Simulation summary

## hydrogen interstitial defect in amorphous Ga-Sn-Zn oxide of metal composition Ga:Sn:Zn = 1:2:4, sample size 12 (sites that can act as electron traps), Fermi level at EC
hybrid DFT (HSE06) results
remark: a learned potential made the glass; not checked against measurements
proportion of sites with equilibrium charge state +1: 92 %
proportion of sites with equilibrium charge state -1: 8 %

## an O vacancy holding one H in amorphous In-Si-Zn oxide (In:Si:Zn = 3:1:2), 12 sampled sites that can trap electrons, Fermi level at the conduction band minimum
DD-PBE0 results
remark: a learned potential made the glass; not checked against measurements
proportion of sites with equilibrium charge state +1: 83 %
proportion of sites with equilibrium charge state -1: 17 %

## H at an interstitial site in amorphous In-La oxide (In:La = 5:1 at. ratio), sample size 12 (sites that can act as electron traps), Fermi level at EC
hybrid DFT (HSE06) results
remark: a learned potential made the glass; not checked against measurements
proportion of sites with equilibrium charge state +1: 100 %

## interstitial H in amorphous In-Sn oxide (In:Sn = 9:1), 18 sampled sites that can trap electrons, Fermi level at the conduction band minimum
hybrid DFT (HSE06) results
remark: a learned potential made the glass; not checked against measurements
proportion of sites with equilibrium charge state +1: 100 %